## AlGaInP3(010) surface (Cm), film 5.9 angstroms in thickness
r2SCAN meta-GGA results
computed bandgap: 0.9 eV